Simulation summary

r²SCAN+rVV10 predicts that the reaction Si-N + NH3 → Si-NH2 + H-N of one molecule with one Si-N bond in Si2N2O glass (at one 1.87 Å bond picked for a low product, with the attacked Si bonded to 1 O and 3 N, and the leaving N to 3 Si at angles of 89° and 153° to the bond, at the transition state) (remark: a learned potential made the glass; the highest of 2 saddles) has an imaginary frequency ν‡ with the rest of the glass network frozen of 1402 cm⁻¹, a leaving-group distance d(Si–N_lg) at the attacked Si of 2.75 Å, a Si–N_mol distance at the attacked Si of 1.81 Å, a d(N_molecule–H_transferred) of 1.31 Å and a distance between the leaving-group nitrogen and the transferring hydrogen of 1.43 Å.
harmonic transition-state theory on rev-vdW-DF2 gives the elementary step NCHO* + O* → NCO* + OH* on Cu(111) (remark: this method missed its lab check on barriers) a log10 of the forward rate constant in s⁻¹ at 200 °C, per site at unit coverages of 2.4, a log10 of the forward rate constant in s⁻¹ at 300 °C, per site at unit coverages of 4.3, a log10 of the forward rate constant in s⁻¹ at 400 °C, per site at unit coverages of 5.7 and a log10(k_rev/s⁻¹) at 300 °C, per site at unit coverages of -5.9.
B2GP-PLYP-D3(BJ)//ωB97X-D3(BJ) predicts that the gas-phase dissociative ionization e⁻ + CuCl(C2H4) → Cu(C2H4)⁺ + Cl + 2 e⁻ (remark: not checked against measurements) has a 0 K thermochemical threshold energy of 11.05 eV.
scalar-relativistic r²SCAN predicts that an isolated neutral C–Hg atom pair (lowest-energy electronic solution found, interaction potential in units of the bare nucleus–nucleus Coulomb energy) (remark: not checked against measurements) has a ratio of the interatomic potential to the unscreened nuclear Coulomb repulsion at 1.1 Å of 0.00536, a ratio of the interatomic potential to the unscreened nuclear Coulomb repulsion at 1.2 Å of 0.00359, a ratio of the interatomic potential to the unscreened nuclear Coulomb repulsion at 1.3 Å of 0.00233, a ratio of the interatomic potential to the unscreened nuclear Coulomb repulsion at 1.4 Å of 0.00144, a ratio of the interatomic potential to the unscreened nuclear Coulomb repulsion at 1.5 Å of 0.000818 and a ratio of the interatomic potential to the unscreened nuclear Coulomb repulsion at 1.6 Å of 0.000390.
transition-state theory on optB88-vdW//r²SCAN+rVV10 predicts that the reaction AlMe3 → AlMe2* + Me* (AlMe3 = trimethylaluminium) at a full inhibitor layer of acetic acid (bound by AcOH → C2H3O2* + ½ H2; 7.4 per nm²) on bare W(110) (1.48 nm² cell, gas at 10 Pa) (remark: not checked against measurements; from a constrained structure, not a true saddle; with estimated vibrations) has a log10 of the forward rate constant from the adsorbed state (s⁻¹) at 250 °C of -45.9.
r2SCAN gives an O atom (bonded to 2 In and 2 Ga; to 1 In and 2 Ga without the defect; 3.28 Å from the defect) at interstitial H (charge +1; as a hydroxyl; nearest metals In at 2.6 Å, In at 2.7 Å, Ga at 3.0 Å, Ga at 3.0 Å and Zn at 3.4 Å) in amorphous InGaZnO4 (remark: not checked against measurements; a learned potential made the glass; without the cell's charged background, about 0.2 eV higher per unit of positive charge; with the core hole its sign may differ) an initial-state O 1s core-level binding energy shift relative to the O average in the defect-free film of 0.43 eV and an O 1s BE shift (initial state only, same atom, defective minus pristine) of 0.51 eV.
scalar-relativistic r²SCAN predicts that an isolated neutral Ge–La atom pair (lowest-energy electronic solution found, interaction potential in units of the bare nucleus–nucleus Coulomb energy) (remark: not checked against measurements; r2SCAN's free La atom has a configuration that isn't the lowest in CCSD(T)) has a ratio of the interatomic potential to the unscreened nuclear Coulomb repulsion at 1 Å of 0.00761, a ratio of the interatomic potential to the unscreened nuclear Coulomb repulsion at 1.1 Å of 0.00556, a ratio of the interatomic potential to the unscreened nuclear Coulomb repulsion at 1.2 Å of 0.00408, a ratio of the interatomic potential to the unscreened nuclear Coulomb repulsion at 1.3 Å of 0.00297, a ratio of the interatomic potential to the unscreened nuclear Coulomb repulsion at 1.4 Å of 0.00212 and a ratio of the interatomic potential to the unscreened nuclear Coulomb repulsion at 1.5 Å of 0.00148.
r²SCAN+rVV10 predicts that the reaction HCl(g) → HCl(surface, split or whole) on rearranged NH2/NH-terminated amorphous Si3N4 after adsorption of 1.7 HCl/nm² (1.16 nm^2 surface supercell) (remark: not checked against measurements; a rebuilt layer, which a real surface needn't reach; its edge-sharing tetrahedra may be unusually reactive; one patch of a glass that a learned potential made) has an average ΔE of reaction over the coverage range from zero to the present coverage of -1.89 eV and a coverage-averaged reaction energy, 0.9 nm⁻² → this coverage of -1.51 eV.
r²SCAN+rVV10 gives the reaction CoCp(CO)2 → C7H4CoO2* + H* (by C-H scission; CoCp(CO)2 = dicarbonyl(cyclopentadienyl)cobalt) on bare Ru(0001) slab (simulation cell cross-section 1.01 nm²) a dTS(C–H) of the bond cleaved in the reaction of 1.50 Å and a lower limit on the imaginary-mode wavenumber at the TS of 828 cm⁻¹.
r²SCAN with HSE06 band edges predicts that a tungsten substitutional on lanthanum (W_La) in hexagonal La2O3 (remark: spin-orbit coupling matters here, and is left out; less sure for a partly filled d or f shell; r2SCAN misplaces the host's 4f levels; the host's gap may be too narrow) has a (+3/+2) charge transition level above the VBM of 3.26 eV, a (+3/+2) charge transition level below the CBM of 2.03 eV, a (+2/0) charge transition level above the VBM of 3.62 eV, a (+2/0) charge transition level below the CBM of 1.67 eV, a (0/-1) charge transition level above the VBM of 4.19 eV and a (0/-1) charge transition level below the CBM of 1.09 eV.
r2SCAN gives Mg on Al's site in theta-CuAl2 in I4/mcm (remark: not checked against measurements) a P_min, lowest principal value of the elastic dipole tensor Pij (P > 0 for expansion) of 2.2 eV, an intermediate eigenvalue of the elastic dipole tensor (positive for lattice expansion) of 2.5 eV and an elastic dipole tensor, max. principal value (> 0 for expansion) of 3.9 eV.
PBEsol on rescaled r²SCAN geometries gives the neutral titanium vacancy (V_Ti) in AlTi2N in P6_3/mmc (Ti chemical potential set to that of the pure element) (remark: not checked against measurements) a formation energy E_f of 3.81 eV.